Simulation summary

GeSe glass, reaction Ge-Ge + HF → Ge-F + H-Ge of one molecule with one Ge-Ge bond, at one 2.5 Å bond picked as typical, with the attacked Ge bonded to 2 Se and 2 Ge, and the leaving Ge to 2 Se and 2 Ge at angles of 92°, 99° and 144° to the bond, before the molecule comes; r²SCAN+rVV10 (remark: a learned potential made the glass); Bader charge on the attacked Ge atom 0.54 e; Bader charge on the leaving Ge atom 0.50 e